DFT results

## hexagonal PtSn (10-10) covered by tetragonal Ti5Se4 (110)
r2SCAN+rVV10 results
work of separation: 1.04 J/m²
shortest distance across: 2.78 Å
contact potential: -1.03 eV